We ran r2SCAN+rVV10 with HSE06 band edges on orthorhombic BaTiO3(010) on a cubic RuSi(110) substrate and found that its valence band discontinuity ΔE_v (positive if higher in the film) is -3.14 eV and its conduction band discontinuity ΔE_c (positive if higher in the film) is -0.320 eV.

We ran r2SCAN+rVV10 with HSE06 band edges on Pnma YF3(111) on F-43m InSb(110) and found that its valence band discontinuity ΔE_v (positive if higher in the film) is -6.37 eV and its conduction band discontinuity ΔE_c (positive if higher in the film) is 3.85 eV.

When orthorhombic TiP2S6(110) on a hexagonal CdSe(10-10) substrate is calculated with r2SCAN+rVV10 with HSE06 band edges, the valence band discontinuity ΔE_v (positive if higher in the film) is -0.611 eV and the conduction band discontinuity ΔE_c (positive if higher in the film) is 0.258 eV.

We ran r2SCAN+rVV10 with HSE06 band edges on Fm-3m PbTe(111) on R-3m KNdTe2(0001) (remark: 4f levels left out) and found that its valence band discontinuity ΔE_v (positive if higher in the film) is 0.585 eV and its conduction band discontinuity ΔE_c (positive if higher in the film) is -0.619 eV.

We ran r2SCAN+rVV10 with HSE06 band edges on hexagonal AlN(0001)A on a trigonal CaMg2N2(0001) substrate and found that its valence band discontinuity ΔE_v (positive if higher in the film) is -1.60 eV and its conduction band discontinuity ΔE_c (positive if higher in the film) is 0.739 eV.

When P63/mmc K3As(0001) on P3121 GaPO4(0001) is calculated with r2SCAN+rVV10 with HSE06 band edges, the valence band discontinuity ΔE_v (positive if higher in the film) is 3.97 eV and the conduction band discontinuity ΔE_c (positive if higher in the film) is -2.01 eV.

We ran r2SCAN+rVV10 with HSE06 band edges on I4/mmm La2O2Te(103) on F-43m InAs(110) and found that its valence band discontinuity ΔE_v (positive if higher in the film) is -0.263 eV and its conduction band discontinuity ΔE_c (positive if higher in the film) is 2.06 eV.

We ran r2SCAN+rVV10 with HSE06 band edges on hexagonal BN(0001) on a rhombohedral KErTe2(0001) substrate, coincidence cell 2 (remark: 4f levels left out) and found that its valence band discontinuity ΔE_v (positive if higher in the film) is -5.11 eV and its conduction band discontinuity ΔE_c (positive if higher in the film) is -1.24 eV.

We ran r2SCAN+rVV10 with HSE06 band edges on R-3c RhF3(10-14) on R-3c AlF3(10-14) and found that its valence band discontinuity ΔE_v (positive if higher in the film) is 2.95 eV and its conduction band discontinuity ΔE_c (positive if higher in the film) is -4.59 eV.

When marcasite-type OsSb2(110) on a hexagonal GaS(0001) substrate is calculated with r2SCAN+rVV10 with HSE06 band edges, the valence band discontinuity ΔE_v (positive if higher in the film) is 0.773 eV and the conduction band discontinuity ΔE_c (positive if higher in the film) is -0.620 eV.

We ran r2SCAN+rVV10 with HSE06 band edges on orthorhombic Ta3N5(110) on a tetragonal SnO(001) substrate and found that its valence band discontinuity ΔE_v (positive if higher in the film) is -1.15 eV and its conduction band discontinuity ΔE_c (positive if higher in the film) is 0.843 eV.

We ran r2SCAN+rVV10 with HSE06 band edges on orthorhombic PdS2(001) on a tetragonal AlInP2(001) [zincblende (100)] substrate and found that its valence band discontinuity ΔE_v (positive if higher in the film) is -0.200 eV and its conduction band discontinuity ΔE_c (positive if higher in the film) is -1.48 eV.

When Fd-3m Si(100) on P21/c TaON(111), fit 2 is calculated with r2SCAN+rVV10 with HSE06 band edges, the valence band discontinuity ΔE_v (positive if higher in the film) is 2.14 eV and the conduction band discontinuity ΔE_c (positive if higher in the film) is 0.182 eV.

When Fd-3m Si(100) on Fm-3m Tl2PtCl6(110), fit 3 is calculated with r2SCAN+rVV10 with HSE06 band edges, the valence band discontinuity ΔE_v (positive if higher in the film) is 2.04 eV and the conduction band discontinuity ΔE_c (positive if higher in the film) is 0.592 eV.

When cubic ZnSe(110) on a cubic NaCl(110) substrate, coincidence cell 3 is calculated with r2SCAN+rVV10 with HSE06 band edges, the valence band discontinuity ΔE_v (positive if higher in the film) is 2.80 eV and the conduction band discontinuity ΔE_c (positive if higher in the film) is -1.54 eV.

We ran r2SCAN+rVV10 with HSE06 band edges on trigonal Ho2O2Se(01-11) on a trigonal SrMg2Sb2(10-11) substrate (remark: 4f levels left out) and found that its valence band discontinuity ΔE_v (positive if higher in the film) is -1.32 eV and its conduction band discontinuity ΔE_c (positive if higher in the film) is 0.347 eV.

We ran r2SCAN+rVV10 with HSE06 band edges on tetragonal Ba2OTe(001) on a PbFCl-type CaHBr(001) substrate and found that its valence band discontinuity ΔE_v (positive if higher in the film) is 3.03 eV and its conduction band discontinuity ΔE_c (positive if higher in the film) is 0.289 eV.

When cubic AgCl(100) on a rhombohedral CdCN2(01-12) substrate is calculated with r2SCAN+rVV10 with HSE06 band edges, the valence band discontinuity ΔE_v (positive if higher in the film) is -0.524 eV and the conduction band discontinuity ΔE_c (positive if higher in the film) is -1.76 eV.

When rosiaite-type PbSb2O6(11-20) on a TiO2(101) [P42/mnm] substrate is calculated with r2SCAN+rVV10 with HSE06 band edges, the valence band discontinuity ΔE_v (positive if higher in the film) is -0.154 eV and the conduction band discontinuity ΔE_c (positive if higher in the film) is -0.314 eV.

We ran r2SCAN+rVV10 with HSE06 band edges on Pmmn CrSBr(001) on F-43m GaAs(110) and found that its valence band discontinuity ΔE_v (positive if higher in the film) is -1.44 eV and its conduction band discontinuity ΔE_c (positive if higher in the film) is -1.02 eV.

When monoclinic Nb2O5(100) on a cubic AlP(110) substrate is calculated with r2SCAN+rVV10 with HSE06 band edges, the valence band discontinuity ΔE_v (positive if higher in the film) is -2.33 eV and the conduction band discontinuity ΔE_c (positive if higher in the film) is -0.487 eV.

We ran r2SCAN+rVV10 with HSE06 band edges on hexagonal TlInS2(10-12) on a cubic SrTiO3(100) substrate, coincidence cell 3 and found that its valence band discontinuity ΔE_v (positive if higher in the film) is 1.75 eV and its conduction band discontinuity ΔE_c (positive if higher in the film) is -0.804 eV.

When orthorhombic GeSe(100) on an orthorhombic Sn2S3(001) substrate is calculated with r2SCAN+rVV10 with HSE06 band edges, the valence band discontinuity ΔE_v (positive if higher in the film) is 0.708 eV and the conduction band discontinuity ΔE_c (positive if higher in the film) is 0.816 eV.

When P63/mmc TlInS2(0001) on P63/mmc WSe2(0001) is calculated with r2SCAN+rVV10 with HSE06 band edges, the valence band discontinuity ΔE_v (positive if higher in the film) is 0.823 eV and the conduction band discontinuity ΔE_c (positive if higher in the film) is 0.191 eV.